Simulation summary

MACE-MPA-0 (machine-learned potential) gives Mn6SSeTe4 (P3m1, No. 156) (remark: without LO-TO splitting) an ω_max(Γ) of 274 cm-1.
LDA predicts that ordered TiMnNiGa0.5Al0.5 (P-4m2, No. 115) (remark: without LO-TO splitting) has an ω_max(Γ) of 379 cm-1.